Simulation summary

ZrBr2Cl2 (P-1) (1/1 superlattice) was studied in PBE+D3(BJ), where its mean nearest-neighbour distance of Br equals 2.563 Å.

Within HSE06 hybrid DFT, In2Al2AsP2Sb (Pm) is found to have a theoretical bandgap energy of 1.05 eV.

Within DFT-LDA, WMoS2Te2 (P3m1) is found to have an electron band mass of 0.53 m_e.

Within Stillinger-Weber (force field), Cd4S2TeSe (P-4m2) (1/1 superlattice) is found to have a bulk modulus B0 of 53 GPa.